Calculated properties

Calculations on Ru(C2H5)Cp(CO)2 adsorbed on Ru(0001) precovered with 10.1 O per nm² (1.59 nm² of surface per periodic cell) with rev-vdW-DF2 (remark: this method missed its lab check on clean surfaces) yield an adsorption energy (negative if bound) of -1.23 eV.